1. MeOH adsorbed on diamond(111), with one H on each top C atom, molecular adsorbate, areal density 1.14 nm⁻²: ωB97M-V//r2SCAN+rVV10 (remark: not checked against measurements) adsorption energy E_ads (negative = exothermic) -0.22 eV